Computed values

We ran DFT-PBEsol on a (010)-oriented monoclinic HgN2 surface (C2/m) (8.7 Å thick) and found that its electron affinity is 3.2 eV. When the (11-20) surface of Ti2Fe3Sb2 (R3m) (10.4 Å film) is calculated with DFT-r2SCAN, the electron affinity is 4.0 eV.